Computed values

formula, symmetry, system, theory, minimum interatomic distance r_min for Ga-Ga pairs [Å], minimum Ga–Co nearest-neighbor distance [Å], minimum Ga–Si nearest-neighbor distance [Å], minimum interatomic distance r_min for Co-Co pairs [Å], minimum Co–Si nearest-neighbor distance [Å], minimum interatomic distance r_min for Si-Si pairs [Å]
cobalt disilicide (CoSi2), Fm-3m, "Ga randomly substituted for Si, 2.9 per 100 lattice sites, or 4% of the Si sites", PBEsol, 2.65, 2.36, 2.65, 3.62, 2.25, 2.62